DFT results

PBEsol predicts that SnBa4Ge3O12 (space group P1) (-2% isotropic strain within the (001) plane) (remark: doubtful) has a reciprocal of the direction-averaged inverse hole effective mass of 2.850 m0. PBEsol predicts that Cs2BaTe2 (space group Ibam) has a reciprocal of the direction-averaged inverse hole effective mass of 0.960 m0. TASK predicts that H3Se2 (space group P1) (under an applied pressure of 4 GPa) has a reciprocal of the direction-averaged inverse hole effective mass of 0.893 m0. AM05 predicts that Ni2PtPdHf4Si4 (space group Pm) has a reciprocal of the direction-averaged inverse hole effective mass of 0.690 m0. PBEsol predicts that Be3Cd4S6Se (space group R3m) has a reciprocal of the direction-averaged inverse hole effective mass of 0.463 m0. LMBJ gives CaWO4 (space group I41/a) (+3% biaxial strain in the (100) plane) (remark: doubtful) a reciprocal of the direction-averaged inverse hole effective mass of 2.788 m0. r2SCAN predicts that Al8P4As3Sb (space group P3m1) has a reciprocal of the direction-averaged inverse hole effective mass of 0.291 m0. PBEsol predicts that Mg2SiS4 (space group P-3m1) (uniaxially strained by +2% along [11-20], zero transverse strain) has a reciprocal of the direction-averaged inverse hole effective mass of 1.860 m0, an E(ε) − E(0) of 1.789 meV atom⁻¹ and a uniaxial stress (+ tensile, − compressive) of 1.477 GPa. vdW-DF gives GaS (space group R-3m) a reciprocal of the direction-averaged inverse hole effective mass of 0.505 m0. PBEsol predicts that Mg2NCl (space group R-3m) (remark: doubtful) has a reciprocal of the direction-averaged inverse hole effective mass of 0.642 m0. LDA (VWN) predicts that SrGeS2 (space group P4/mmm) has a reciprocal of the direction-averaged inverse hole effective mass of 0.123 m0. HSE06 gives Rb2NaNF6 (space group Fm-3m) (on the lattice of Cs2NaNF6) (remark: doubtful) a reciprocal of the direction-averaged inverse hole effective mass of 6.683 m0. r2SCAN+D3(BJ) gives CO2-III (space group Cmce) (under an applied pressure of 6 GPa) (remark: doubtful: two programs disagree under rVV10) a reciprocal of the direction-averaged inverse hole effective mass of 2.059 m0. r2SCAN+rVV10 predicts that MgSiSe3 (space group C2/c) has a reciprocal of the direction-averaged inverse hole effective mass of 1.019 m0. r2SCAN predicts that Li2MgSiS2Se2 (space group Pm) (Pm configuration, 58% heteroatomic pairs) (remark: doubtful) has a reciprocal of the direction-averaged inverse hole effective mass of 1.349 m0. mTASK predicts that CdSiP2 (space group I-42d) (ε_[110] = -2.4%, uniaxial) has a reciprocal of the direction-averaged inverse hole effective mass of 0.386 m0. Experiment gives unstrained CdSiP2 (chalcopyrite, I-42d) a hole mass of 0.7 m_e. PBEsol+D3(BJ) gives C7H7NO2S4 (space group P21/c) (under an applied pressure of 3 GPa) (remark: doubtful) a reciprocal of the direction-averaged inverse hole effective mass of 4.881 m0. SCAN predicts that spinel Ga2ZnO4 has a reciprocal of the direction-averaged inverse hole effective mass of 1.609 m0. r2SCAN predicts that cubic ZrPbO3 (space group Pm-3m) (remark: doubtful) has a reciprocal of the direction-averaged inverse hole effective mass of 1.585 m0. r2SCAN+D3(BJ) gives HgMgLi2F6 (space group P4/mmm) (remark: doubtful) a reciprocal of the direction-averaged inverse hole effective mass of 0.693 m0. optPBE-vdW gives C6H16O4P2 (space group P-1) (at 2 GPa) (remark: doubtful) a reciprocal of the direction-averaged inverse hole effective mass of 1.390 m0. AM05 gives PNO (space group Cc) a reciprocal of the direction-averaged inverse hole effective mass of 1.394 m0, an isotropic shear modulus μ (Hill approximation) of 51.26 GPa, a Young's modulus E in the Hill approximation of 116.7 GPa, a Poisson's ratio (Hill) of 0.138 and a longitudinal wave speed cL in a polycrystal of 6.698 km/s. mTASK predicts that Cd3Mg3SSe5 (space group P3m1) has a reciprocal of the direction-averaged inverse hole effective mass of 0.568 m0. PBEsol gives Mg4HgS2Te3 (space group R3m) a reciprocal of the direction-averaged inverse hole effective mass of 0.193 m0. PBEsol gives La2Cs2SSe3 (space group P3m1) a reciprocal of the direction-averaged inverse hole effective mass of 0.859 m0, an isotropic shear modulus μ (Hill approximation) of 19.10 GPa, a Young's modulus E in the Hill approximation of 48.62 GPa, a stiffness matrix element C11 of 61.77 GPa and a stiffness matrix element C12 of 24.14 GPa. r2SCAN predicts that GaInBa2O5 (space group Cm) has a reciprocal of the direction-averaged inverse hole effective mass of 3.282 m0. r2SCAN+D3(BJ) gives Ga5InTe3Se3 (space group Cm) (+1% biaxial strain parallel to (001), zero out-of-plane strain) a reciprocal of the direction-averaged inverse hole effective mass of 0.433 m0, an E(ε) − E(0) of 1.135 meV atom⁻¹ and a direction-averaged in-plane stress σip (positive for tension) of 0.721 GPa. PBEsol gives AgGaClBr3 (space group P1) (remark: doubtful) a reciprocal of the direction-averaged inverse hole effective mass of 2.508 m0. r2SCAN gives Li3NbS2Se2 (space group Cc) (Cc order with 67% unlike pairs) (remark: doubtful) a reciprocal of the direction-averaged inverse hole effective mass of 1.980 m0. r2SCAN+rVV10 gives HfSrGe2O6 (space group F-43m) (constrained to the SrHfPb2O6 lattice) (remark: doubtful) a reciprocal of the direction-averaged inverse hole effective mass of 1.489 m0. PBEsol gives GaNiInF6 (space group P312) (remark: doubtful: two programs disagree under PBEsol) a reciprocal of the direction-averaged inverse hole effective mass of 3.907 m0. PBEsol gives ZnCd2Mg2S5 (space group Imm2) a reciprocal of the direction-averaged inverse hole effective mass of 0.505 m0, an isotropic shear modulus μ (Hill approximation) of 19.85 GPa, a Young's modulus E in the Hill approximation of 53.90 GPa, a median energy of optical excitations of 6.114 eV and a Poisson's ratio (Hill) of 0.358.